Simulation summary

bare Si(100), with buckled dimers (p(2×2)), band of the N-C stretch of CH3 bonded to N (mixed with the rock of CH3 bonded to C; the lower in wavenumber of 2 such; 2 modes per cell) at the reacting site after the step Hf(NEtMe)4 → Hf(NEtMe)3* + NEtMe*, 1.2 nm² cell | rev-vdW-DF2 (remark: the product may have lower forms) | intensity-weighted mean harmonic frequency: 959 cm-1
α-cristobalite SiO2(101) with a single-silanol density of 4.9 nm⁻², band of the bend of CH bonded to two C and Hf (the 5th highest in wavenumber of 5 such; 3 modes per cell) at the reacting site before the step O-Hf(C5H5)(NMe2)2* → O-HfH(C5H5)(NMe2)* + MeN=CH2 (earlier: HfCp(NMe2)3 binds at O-H and loses NMe2 as HNMe2), 1.6 nm² cell | rev-vdW-DF2 (remark: such values missed their lab check in r2SCAN+rVV10) | intensity-weighted mean harmonic frequency: 792 cm-1
α-GaN, (N_i + S_N) complex, charge 0, Cs symmetry, local vibrational mode: the 2nd highest of 4 | r²SCAN | vibrational frequency in the harmonic approximation: 819 cm-1 | harmonic wavenumber after ¹⁴N → ¹⁵N isotopic substitution at the defect N atom: 798 cm-1
Ge(100)-(2×1)-H phase with all dimers doubly occupied as H–Ge–Ge–H, band of the rock of CH3 bonded to C (mixed with the rock of CH2 bonded to C and N; the 3rd highest in wavenumber of 4 such; one mode per cell) at the reacting site after the step Ge-H* + Hf(NEtMe)4 → Ge-Hf(NEtMe)3* + HNEtMe, 1.3 nm² cell | r2SCAN+rVV10 (remark: the product may have lower forms) | vibrational frequency in the harmonic approximation: 791 cm-1 | harmonic frequency with H replaced by D: 586 cm-1
beta-Si3N4 (P63/m), O on N's site next to O on N's site, charge 0, C1 symmetry, local vibrational mode: the only one, an asymmetric Si-O-Si stretch | PBEsol at r2SCAN's lattice (remark: the structure may be metastable in r2SCAN; may lie within the host's longitudinal optical band) | vibrational frequency in the harmonic approximation: 1132 cm-1
monoclinic HfO2 (P21/c), Ti on Hf's site next to interstitial N, charge +3, C1 symmetry, local vibrational mode: the highest of 2 | HSE06 at r2SCAN's lattice (remark: its lab check passed, but had no case like this; the structure may be metastable in r2SCAN) | harmonic vibrational frequency (96-site supercell): 1061 cm-1
cassiterite (SnO2), (H_i + In_Sn) complex, charge 0, C1 symmetry, local vibrational mode: the 3rd highest of 3, a bend or wag of H across its bond to O | PBEsol at r2SCAN's lattice (remark: may lie within the host's longitudinal optical band) | vibrational frequency in the harmonic approximation: 824 cm-1
alpha-Al2O3 (R-3c), (N_O + C_O) complex, charge -1, C1 symmetry, local vibrational mode: the only one | PBEsol at r2SCAN's lattice (remark: its lab check passed, but had no case like this) | vibrational frequency in the harmonic approximation: 982 cm-1
H-passivated 4H-SiC(0001) with one H per top-layer Si atom, band of the skeletal bend at Mo bonded to Cl, two O and Si (mixed with the Mo-Cl stretch of Cl bonded to Mo; one mode per cell) at the reacting site after the step Si-H* + MoO2Cl2 → Si-MoO2Cl* + HCl, 1.0 nm² cell | r2SCAN+rVV10 (remark: the product may have lower forms) | vibrational frequency in the harmonic approximation: 345 cm-1 | harmonic frequency with H replaced by D: 344 cm-1
monoclinic ZrO2 (P21/c), N on O's site next to interstitial H, charge +2, at a 3-fold site of O, C1 symmetry, local vibrational mode: the 2nd highest of 3, a bend or wag of H across its bond to N | r²SCAN | vibrational frequency in the harmonic approximation: 1461 cm-1 | harmonic frequency with the defect's H replaced by D: 1077 cm-1 | harmonic wavenumber after ¹⁴N → ¹⁵N isotopic substitution at the defect N atom: 1459 cm-1 | harmonic frequency ω with an O atom 1.48 Å away from the defect's N labeled as ¹⁸O instead of ¹⁶O: 1458 cm-1
beta-Ga2O3 (C2/m), F on O's site next to interstitial H, charge 0, at a 3-fold site of O, C1 symmetry, local vibrational mode: the 3rd highest of 3, a bend or wag of H across its bonds to Ga and Ga | r²SCAN | vibrational frequency in the harmonic approximation: 1039 cm-1
gaseous B(NH2), name: amidoboron | ωB97X-D3(BJ) | harmonic frequency ω_1 (of 6 modes, lowest first): 437 cm-1 | harmonic frequency ω_2 (of 6 modes, lowest first): 619 cm-1 | harmonic frequency ω_3 (of 6 modes, lowest first): 1279 cm-1 | harmonic frequency ω_4 (of 6 modes, lowest first): 1577 cm-1 | harmonic frequency ω_5 (of 6 modes, lowest first): 3569 cm-1 | harmonic frequency ω_6 (of 6 modes, lowest first): 3673 cm-1